Ga$_{4}$Ir$_{3}$Sr [#123] was studied in r2SCAN, where its V$_{zz}$(Sr) equals 8.33 ×10²¹ V/m², its η of the EFG at Sr equals 0.00, its magnitude of the Sr quadrupole coupling constant equals 61.4 MHz, its highest ν$_{NQR}$(Sr) equals 10.2 MHz, its V$_{zz}$(Ga) equals -0.89 ×10²¹ V/m² and its η of the EFG at Ga equals 0.22.
Within r2SCAN, VW4Mo2 [P-1] is found to have an interband part of Im ε(ω) at a photon energy of 0.5 eV of 29, an interband part of Im ε(ω) at a photon energy of 0.75 eV of 26, an interband part of Im ε(ω) at a photon energy of 1 eV of 36, an interband part of Im ε(ω) at a photon energy of 1.25 eV of 34, an interband part of Im ε(ω) at a photon energy of 1.5 eV of 31 and an interband part of Im ε(ω) at a photon energy of 2 eV of 26.
Within r2SCAN, InRu$_{6}$Ti$_{5}$ [#71] is found to have a 5p orbital population per In atom (occupied states) of 2.3 and an In 5p-band center vs. E$_{F}$ (occupied states) of -3.34 eV.
RuV$_{4}$W [#65] was studied in r2SCAN, where its 3d orbital population per V atom (occupied states) equals 3.9, its V 3d-band center vs. E$_{F}$ (occupied states) equals -1.75 eV, its 5d orbital population per W atom (occupied states) equals 5.2, its W 5d-band center vs. E$_{F}$ (occupied states) equals -2.32 eV, its 4d orbital population per Ru atom (occupied states) equals 7.3 and its Ru 4d-band center vs. E$_{F}$ (occupied states) equals -3.15 eV.